First-principles data

According to rev-vdW-DF2//r2SCAN+rVV10, the etch step (*O)3Si(OH) + HCl(g) → (*O)3SiCl + H2O(g) (HCl replacing OH) on amorphous SiO2 with 1.4 free OH per nm² (at the Si that starts bonded to O at 1.62, O at 1.64, O at 1.64 and O at 1.66 Å, whose 1.62 Å bond breaks, 1.45 nm² cell) (remark: not checked against measurements; one patch of a glass that a learned potential made; one site of one small amorphous model; the surface is metastable, as it has a lower form) has an adsorption energy E_ads before reaction (negative = exothermic) of -0.47 eV. At the LAK ΔSCF on r2SCAN geometries level, a Ga atom (with a share of the trapped electrons; neighbours O at 1.86, 1.88 and 1.90 Å; nearest metal Zn at 2.45 Å; 1.64 Å from the defect) at an O vacancy (charge 0; the missing O was bonded to 1 Ga and 3 Zn; nearest metals Zn at 1.5 Å, Ga at 1.6 Å, Zn at 2.0 Å, Zn at 2.7 Å and Zn at 3.5 Å) in amorphous indium gallium zinc oxide with an atomic ratio of In:Ga:Zn = 1:3:6 (remark: not checked against measurements; a learned potential made the glass) shows a Ga 2p binding energy relative to the average for gallium in the defect-free film of -0.61 eV. According to LAK on r2SCAN geometries, an O atom (bonded to 1 Ga and 2 Zn at 1.79 to 1.95 Å) in amorphous indium gallium zinc oxide with an atomic ratio of In:Ga:Zn = 1:1:4 (pristine, quenched model 6) (remark: such values missed their lab check; a learned potential made the glass) has a nuclear quadrupole coupling constant C_Q of ¹⁷O of 4.56 MHz. At the optB88-vdW//rev-vdW-DF2 level, bond scission HCOOH* → CHOH* + O* on Mo(110) bearing 1.1 coadsorbed toluene per nm² (A = 1.75 nm²) (remark: the same calculation in rev-vdW-DF2 missed its lab check on clean surfaces' barriers; the clean surface's cell may differ in width) shows a ΔE_TS relative to the clean surface (gas-phase reference for both) of 0.11 eV. According to ωB97X-D3(BJ), gaseous NbCl4(NEtMe) (name: tetrachloro(ethylmethylamido)niobium) has a distance from the Nb centre to the nearest ligand Cl atom of 2.298 angstrom, a center-to-ligand d_max(Nb–Cl) of 2.340 angstrom, a distance between Nb and N of 1.878 angstrom, a Cl-Nb-Cl bond angle (min.) of 87 °, a widest Cl–Nb–Cl angle of 170 ° and a smallest ∠(Cl–Nb–N) of 95 °. At the r2SCAN+rVV10 level, the reaction Si-Si + H2 → Si-H + H-Si of one molecule with one Si-Si bond in amorphous silicon nitride with excess silicon and 13 at.% incorporated H (SiN:H, simulated as Si52N56H16) (breaking one 2.26 Å bond picked to give a low-energy transition state, where the target Si bonds to 3 N and 1 Si and the outgoing Si to 3 N and 1 Si, making angles of 96°, 109° and 122° with the bond being broken) (remark: barely checked against measurements; the glass is a bond-switching model; probably about 0.2 eV too low, to judge by coupled cluster on molecules; a higher saddle may lie on the way) shows a transition-state energy relative to the gas-phase molecule and pristine glass of 1.82 eV and a ΔE‡ relative to the molecule's lowest minimum beside the bond of 1.97 eV. At the HISS level, interstitial nickel (Ni_{i}) in monoclinic hafnium(IV) oxide (spin-polarized, total moment 1 μB at charge state +1 and 0 μB at charge state 0) (remark: a lower electronic state was found; other motions may carry the capture; one vibration describes it poorly; the host also self-traps holes; such barriers missed their lab check, and real ones can be far lower) shows a Marcus hole-capture barrier, q = 0 of 1.54 eV. According to rev-vdW-DF2, BF3 adsorbed on Ir(100) has a d_F–B of the adsorbed species of 1.32 angstrom. At the PBEsol ΔSCF on r2SCAN+rVV10 geometries level, a C atom (in CH2O2; bonded to H and 2 O, and to Si of the surface) of reacted HCOOH (inserted into a surface Si-Si bond) on (2×1)-reconstructed Si(100) surface with one Si–NH2 and one Si–H per dimer, all Si–NH2 on the same side of the row (adsorbate coverage of 0.85 per nm²) (remark: not checked against measurements; other products may be lower) shows a C 1s CLS (ref. C bonded to H and 2 O in HCOOH gas) of -4.30 eV. At the RPBE on rescaled r2SCAN geometries level, C bound to the Hf vacancy in hafnium diboride (P6/mmm) (C-B coordination number 3, off-lattice host B, incl. vacancy formation, μ_C from diamond, μ_Hf from the pure element) (remark: not checked against measurements) shows an E_sol (no ZPE) of 8.29 eV. According to DD-PBE0 on HSE06 geometries, titanium incorporated on the aluminum sublattice complexed with oxygen incorporated on the nitrogen sublattice (Ti_{Al}–O_{N}) in wurtzite aluminium nitride (P6_3mc) (charge +1, spin 1/2, about Cs symmetry, nucleus: Al with 4 N at 1.87 to 1.91 Å, 2.98 Å from the atom with the most spin, mean of 2 alike) (remark: the isotropic part lacks core polarization) has a ²⁷Al Fermi contact coupling A_iso of 2.81 MHz and a b(²⁷Al) = (A_∥ − A_iso)/2 of 0.69 MHz. According to PBEsol ΔSCF on r2SCAN+rVV10 geometries, an Al atom (bonded to C and 2 Cl, and to 3 Cu of the surface) of intact adsorbed AlMeCl2 on bare Cu(111) (coverage 1.14 per nm²) (remark: not checked against measurements) has a core-level Al 2p3/2 binding-energy shift (relative to Al bonded to C and 2 Cl in gaseous AlMeCl2, after adding the adsorbate-free surface's work function) of -3.21 eV. According to r2SCAN meta-GGA, cadmium incorporated on the gallium sublattice complexed with boron incorporated on the gallium sublattice (Cd_{Ga}–B_{Ga}) in alpha-gallium mononitride (charge -1, C1 symmetry, local vibrational mode: the 5th highest of 7, in a phonon gap) has a mode kinetic energy fraction on the defect B of 0.21, a fractional contribution to the kinetic energy of the mode from one nitrogen atom located 1.57 Å from the defect boron of 0.20, a fractional contribution to the kinetic energy of the mode from one nitrogen atom located 1.69 Å from the defect boron of 0.14, a fractional contribution to the kinetic energy of the mode from one nitrogen atom located 1.71 Å from the defect boron of 0.13, a fractional contribution to the kinetic energy of the mode from one nitrogen atom located 1.65 Å from the defect boron of 0.10 and an angle between the c axis and the displacement of the defect B atom of 70 °. At the HSE06+D3(BJ) level, an O vacancy with 2 N in place of 2 O beside it near the interface of amorphous HfO2 on monolayer WSe2 (2.0 Å into the amorphous HfO2 from interface 1) (remark: one site in one model; shallow levels aren't counted; the defect moves or rebonds away from this site; a nearby site is lower; a lower state of another sort isn't counted; includes a wider rearrangement of the stack) shows an energetically favored charge state with E_F at the top of the valence band of monolayer WSe2 of 1 e and a net charge of the most stable defect state when the Fermi level is aligned with the CBM of the WSe2 monolayer of 0.00 e. According to RPBE on r2SCAN+rVV10 geometries, a shorted capacitor of polar (Pca21) Hf0.5Zr0.5O2 (001) between Mo(110) electrodes (8 cation planes thick, ordered alloy, bcc Mo strained to fit the film, abrupt single-domain model, polarization counted from cubic fluorite, with 1/6 O added for each outermost cation at its top interface, at the bottom electrode) (remark: the same calculation in r2SCAN+rVV10 missed its lab check; includes any change in the interface's bonding) has a switching-induced shift of the electron injection barrier (P away from minus toward the electrode) of -0.03 eV. At the transition-state theory on rev-vdW-DF2//r2SCAN+rVV10 level, the etch step (*N)SiF3 + Cl(g) → *N• + SiClF3(g) (Cl• breaking the last Si-N back bond, from the Si side; once the site has reacted with 2 HF) on β-Si3N4(0001) surface terminated with 6.0 F and 6.0 NH per nm² (cell area 1.50 nm²) (remark: r2SCAN+rVV10 missed its lab check on barriers; semilocal DFT tends to lower or remove radicals' barriers) shows a log10 of the rate constant (s⁻¹) from the adsorbed state at 25 °C of 3.2, a log10 of the rate constant (s⁻¹) from the adsorbed state at 250 °C of 7.1 and a log10 of the rate constant (s⁻¹) from the adsorbed state at 600 °C of 9.2. At the optB88-vdW on rev-vdW-DF2 geometries level, an ordered monolayer of the aminosilane C10H17NSi (O-H* + R-SiMe2(NMe2) → O-SiMe2R* + HNMe2, R = phenyl) on hydroxylated α-Al2O3(1-102) with 4.1 μ1-OH and 4.1 bridging OH per nm² (molecules packed at 2.74 per nm², 2 to a cell) (remark: this kind of calculation missed its lab check; such changes were mostly too negative) shows a change in work function after coating, taken as the vacuum-level step with band bending neglected of 0.11 eV. According to HSE06 hybrid DFT, nitrogen incorporated on the oxygen sublattice complexed with nitrogen incorporated on the oxygen sublattice (N_{O}–N_{O}) in tetragonal germanium(IV) oxide (charge 0, spin 1, about C2h symmetry, nucleus: O with 3 Ge at 1.88 to 1.91 Å, 2.68 Å from the atom with the most spin, mean of 4 alike) has a ¹⁷O A-tensor eigenvalue of smallest magnitude of -1.19 MHz, an intermediate-magnitude principal value of the ¹⁷O hyperfine tensor of -2.59 MHz, an oxygen-17 hyperfine interaction tensor eigenvalue farthest from zero of -9.02 MHz and a core contribution to the ¹⁷O Fermi contact term of 2.11 MHz. According to rev-vdW-DF2, a single Ir-for-Si substitution 3.0 Å under the mixed Co–Si termination of CoSi(100) (remark: this method missed its lab check on pure metals; the clean slab may be magnetic) has a formation energy of substitutional Ir on the Si site (referenced to the elemental solids) of 2.41 eV. According to rev-vdW-DF2, the band of the symmetric C-H stretch of CH3 bonded to three Ru (one mode per cell) at the reacting site after the step AlMe2(OiPr) → AlMe(OiPr)* + Me* on bare Ru(0001) (1.0 nm² cell) (remark: such values missed their lab check in r2SCAN+rVV10; the product may have lower forms) has a vibrational frequency in the harmonic approximation of 2683 cm⁻¹. At the PBEsol on HSE06 geometries level, an N dangling bond (backed by three Ga) with S in place of the N (charge 0; 0.4 Å into the GaN from the interface at the N face (000-1) of GaN; nearest its centre are S at 0.0 Å, Ga at 2.2 Å and Ga at 2.2 Å) in a stack of GaN capped with SiO2 on its polar surfaces (remark: atoms' shifts narrowly missed their lab check; one small model of the interface) shows a defect-induced Ga 2p core-level binding energy shift (initial-state approximation, mean of 3 atoms at 2.2 Å from the defect centre) of 0.20 eV, an initial-state contribution to the defect-induced O 1s binding-energy shift of an atom 2.8 Å from the defect's center of -0.34 eV, an initial-state contribution to the defect-induced O 1s binding-energy shift of an atom 3.0 Å from the defect's center of -0.08 eV, an initial-state contribution to the defect-induced O 1s binding-energy shift of an atom 3.1 Å from the defect's center of -0.15 eV, a defect-induced N 1s core-level binding energy shift (initial-state approximation, single atom at 3.2 Å from the defect centre, lower-valued of 2 groups there) of -0.08 eV and a defect-induced N 1s core-level binding energy shift (initial-state approximation, single atom at 3.2 Å from the defect centre, higher-valued of 2 groups there) of 0.01 eV. According to DFT (PBEsol), C in the core of the Σ5 (001) CSL twist boundary in bcc W (areal solute density 1.0 atoms/nm²) (remark: the same calculation in r2SCAN missed its lab check) has a minimum segregation energy over all sites, relative to the most stable bulk W site (negative if bound) of -3.70 eV. According to r2SCAN+rVV10, polar orthorhombic (Pca21) Hf0.5Zr0.5O2 with La on 6.25% of the cation sites and W on 3.12% of the cation sites (stress-free, one quasi-random Zr15Hf14La2WO64 cell, single domain, axis 1 the long one and 3 along the polarization as counted from fluorite) (remark: not checked against measurements) has a second-order elastic constant C11 of 333 GPa, a second-order elastic constant C22 of 377 GPa, a second-order elastic constant C33 of 363 GPa, a second-order elastic constant C23 of 127 GPa, a second-order elastic constant C13 of 103 GPa and a second-order elastic constant C12 of 133 GPa. At the optB88-vdW//rev-vdW-DF2 level, the reaction SiH3Cl* → SiH3* + Cl* on Si-terminated NiSi2(111) precovered with 15.6 Ni per nm² (1.15 nm² cell) (remark: the same calculation in rev-vdW-DF2 missed its lab check on clean surfaces' barriers) shows an E_a from the adsorbed reactant of 0.37 eV, a transition-state energy relative to the separately adsorbed products of 0.43 eV and an energy of the activated complex relative to the reactant in the gas phase of -1.24 eV.